Calculated properties

Compound & Space group & System & Functional & Remark & Result \\
\hline
Pt2Si3 & P63/mmc & (10-10) surface, 10.1 Å film & LDA & - & work function φ 5.13 eV \\
Zr3PtNi2Zn3 & P-62m & (10-10) surface, 12.0 Å film & r²SCAN & - & mean NN distance 2.558 angstrom; height difference between the highest and lowest nuclei in the film 10.48 angstrom; min. internuclear distance 2.486 angstrom \\
Sc7WSi16 & C2 & middle pair & MACE-MPA-0 (machine-learned potential) & - & E_int of the pair (< 0 for attraction) 0.036 eV \\
Ba₂Y₂TeSe₃H₂ & Fmmm, #69 & - & PBEsol & - & E_f -1.48 eV/atom \\
Mo2CoNi2Si4 & P-3m1 & (10-10) surface, 6.5 Å film & LDA & - & work function φ 4.97 eV \\
Rh₂NiAl & Fm-3m, #225 & (110) surface plane, film thickness 6.2 Å & r²SCAN & - & work function φ 4.83 eV \\
MgHfZrPd & P4mm, #99 & - & PBEsol & - & E_f -0.40 eV/atom \\
GeTe & - & sheet & r²SCAN+D3(BJ)-ATM & doubtful & electron affinity 3.46 eV \\